Crystal  Case  Theory  Remark  Result
interstitial O near the interface of SiO2 on the polar faces of GaN  0.2 Å into the GaN from interface 1, the Ga face, (0001), of GaN against SiO2, bonded to 2 Ga + 1 N at charge +2, bonded to 3 Ga at charge -2  r2SCAN  one site in one model; the same calculation in HSE06 missed its lab check  energy of the 0/-2 transition level relative to the valence-band edge of GaN 1.56 eV
V_N defect in the interface region of Al2SiO5 on GaN(0001)  Ga-face GaN(0001)/Al2SiO5, interface no. 1, 1.5 Å on the GaN side  r2SCAN  one site in one model; a metastable level in HSE06; the defect moves or rebonds away from this site; includes a wider rearrangement of the stack; the same calculation in HSE06 missed its lab check  energy of the +3/+2 transition level relative to the valence-band edge of GaN 2.05 eV; energy of the +2/+1 transition level relative to the valence-band edge of GaN 1.55 eV
N on O's site near the interface of Al2O3 on GaN(0001)  4.7 Å into the amorphous Al2O3 from interface 1, the Ga face, (0001), of GaN against Al2O3, at a site bonded to 3 Al  TASK  one site in one model; the same calculation in HSE06 missed its lab check  energy of the 0/-1 transition level relative to the valence-band edge of GaN 0.47 eV
N vacancy with added H near the HfO2/GaN(0001) interface  Ga-face GaN(0001)/HfO2, interface no. 1, 1.5 Å on the GaN side  HSE06  one site in one model; the passivant doesn't stay bonded at the defect; includes a wider rearrangement of the stack; its depth differs with its charge; this method missed its lab check  energy of the +4/+2 transition level relative to the valence-band edge of GaN 2.16 eV; energy of the +2/0 transition level relative to the valence-band edge of GaN 2.98 eV
V_Ga near the interface of pseudomorphic Al0.5Ga0.5N on GaN(0001)  Al0.5Ga0.5N side of interface 2, which is the N-polar (000-1) face of GaN, 6.0 Å in, 4 N nearest neighbours  HISS  one site in one model; the defect moves or rebonds away from this site; not converged with the cell's size; the same calculation in HSE06 missed its lab check  energy of the +4/+3 transition level relative to the valence-band edge of GaN 0.26 eV
O on N's site with added H near the interface of Si3N4 on the polar faces of GaN  Ga-face GaN(0001)/Si3N4, interface no. 1, 1.4 Å on the GaN side  r2SCAN  one site in one model; a metastable level in HSE06; includes a wider rearrangement of the stack; the same calculation in HSE06 missed its lab check  energy of the +1/0 transition level relative to the valence-band edge of GaN 0.15 eV